Q: What does r2SCAN meta-GGA give for Gd5Y3O12 (I2_12_12_1)?
A: The bulk modulus K is 144 GPa.

Q: What does r²SCAN+rVV10 give for dipotassium pentasulfide (P2_12_12_1)?
A: The bulk modulus K is 18 GPa.

Q: What does r2SCAN meta-GGA give for AgZnAsO4 (I-4)?
A: The bulk modulus K is 47 GPa.

Task: estimate the r²SCAN+rVV10 result for C7H4O2SZn (C2/c).
Answer: bulk modulus K 11 GPa

Q: What does r2SCAN meta-GGA give for AgCrHfS4 (Imma)?
A: The bulk modulus K is 82 GPa.

Q: What does r2SCAN meta-GGA give for La9Sn3C2 (P-3m1)?
A: The bulk modulus K is 48 GPa.

Q: What does r²SCAN+rVV10 give for C7H6S5 (P-1)?
A: The bulk modulus K is 11 GPa.

Task: estimate the r2SCAN meta-GGA result for ScNbMo4 (F-43m).
Answer: bulk modulus K 200 GPa